{"formula": "Al₅In₂P₃As₄", "sg": "R3m", "case": "-1.5% uniaxial deformation along [0001]", "xc": "r²SCAN", "cell volume per atom [Å³/atom]": 23.1}